Calculated properties

We ran r²SCAN on an O atom (bonded to 2 Ga and 2 Zn; 2.90 Å from the defect) at an O vacancy holding one H (charge -1; as H on metal; the missing O was bonded to 2 Ga and 1 Zn; nearest metals Ga at 1.4 Å, Zn at 1.8 Å, Ga at 2.2 Å, Ga at 3.1 Å and Ga at 3.2 Å) in amorphous GaZnO_x (Ga/Zn = 2/1) (remark: not checked against measurements; a learned potential made the glass; metals trap two of the electrons; without the cell's charged background, about 0.2 eV higher per unit of positive charge; with the core hole its sign may differ) and found that its O 1s XPS binding energy shift (initial-state approximation) referenced to the mean of all O sites in the defect-free film is 0.04 eV and its initial-state chemical shift of the O 1s XPS binding energy from the same atom's defect-free value is 0.12 eV.
When an O atom (of a hydroxyl; neighbours Ga at 1.82 Å (which has 4 O), In at 2.20 Å (4 O); H at 0.979 Å; 0.98 Å from the defect) at interstitial H (charge -1; as a hydroxyl; nearest metals Ga at 2.4 Å, In at 2.8 Å, In at 3.0 Å, In at 3.2 Å and Ga at 3.2 Å) in non-crystalline In–Ga–Zn oxide with [In]:[Ga]:[Zn] = 3:2:1 is calculated with r²SCAN (remark: not checked against measurements; a learned potential made the glass; it may ionize in a larger cell; metals trap two of the electrons, and in HSE06 such forms are almost never as stable as charge +1; includes a lasting rearrangement of the glass; without the cell's charged background, about 0.2 eV higher per unit of positive charge; with the core hole its sign may differ), the O 1s XPS binding energy shift (initial-state approximation) referenced to the mean of all O sites in the defect-free film is 0.31 eV and the initial-state chemical shift of the O 1s XPS binding energy from the same atom's defect-free value is -0.15 eV.